Compound  System  Method  Remark  ⁷¹Ga quadrupole coupling C_Q (eQV_zz/h) [MHz]
amorphous InGaZnO4 quenched at 270 K/ps  Ga atom (bonded to 4 O; 3.94 Å from the defect) at interstitial H (charge -1; as a hydroxyl; nearest metals In at 2.6 Å, In at 2.7 Å, Ga at 2.8 Å, In at 2.8 Å and In at 3.0 Å)  LAK on r2SCAN geometries  such values missed their lab check; a learned potential made the glass; metals trap two of the electrons, and in HSE06 such forms are almost never as stable as charge +1; includes a lasting rearrangement of the glass  11.7
a-InGaO (In:Ga = 1:1)  Ga atom (bonded to 4 O at 1.81 to 1.91 Å), defect-free, quenched sample 2  r2SCAN with semicore states  such values missed their lab check; a learned potential made the glass  -21.6
amorphous Ga2O3  Ga atom (bonded to 4 O; 3.51 Å from the defect) at interstitial H (charge -1; as a hydroxyl; nearest metals Ga at 2.4 Å, Ga at 2.4 Å, Ga at 2.8 Å, Ga at 3.2 Å and Ga at 3.4 Å)  LAK on r2SCAN geometries  such values missed their lab check; a learned potential made the glass; metals trap two of the electrons, and in HSE06 such forms are almost never as stable as charge +1; includes a lasting rearrangement of the glass; the sign means little, as η is near 1  -13.1
amorphous oxide with a metal composition of In:Ga:Zn = 2:3:1  Ga atom (bonded to 4 O at 1.80 to 1.89 Å) (the higher in coupling of 2 such), defect-free, quenched sample 1  r2SCAN with semicore states  such values missed their lab check; a learned potential made the glass; the sign means little, as η is near 1  17.5
amorphous oxide with a metal composition of In:Ga:Zn = 2:1:1  Ga atom (bonded to 4 O; 3.54 Å from the defect) at an O vacancy holding one H (charge -1; as H on metal; the missing O was bonded to 3 In and 1 Zn; nearest metals Ga at 1.6 Å, In at 1.7 Å, In at 2.4 Å, Zn at 3.0 Å and In at 3.6 Å)  LAK on r2SCAN geometries  such values missed their lab check; a learned potential made the glass; metals trap two of the electrons, and in HSE06 such forms are almost never as stable as charge +1  -11.0
amorphous In-Ga-Zn oxide (In:Ga:Zn = 1:1:2)  Ga atom (bonded to 4 O; 3.03 Å from the defect) at interstitial H (charge -1; as a hydroxyl; nearest metals Ga at 2.5 Å, Zn at 2.8 Å, In at 2.9 Å, Ga at 3.0 Å and Zn at 3.3 Å)  LAK on r2SCAN geometries  such values missed their lab check; a learned potential made the glass; metals trap two of the electrons, and in HSE06 such forms are almost never as stable as charge +1; includes a lasting rearrangement of the glass  -13.0
amorphous oxide with a metal composition of In:Ga:Zn = 2:2:1  Ga atom (bonded to 5 O at 1.85 to 2.03 Å), defect-free, quenched sample 7  LAK on r2SCAN geometries  such values missed their lab check; a learned potential made the glass  14.7
amorphous oxide with a metal composition of In:Ga:Zn = 1:3:2  Ga atom (bonded to 5 O at 1.89 to 2.06 Å), defect-free, quenched sample 1  LAK on r2SCAN geometries  such values missed their lab check; a learned potential made the glass  15.2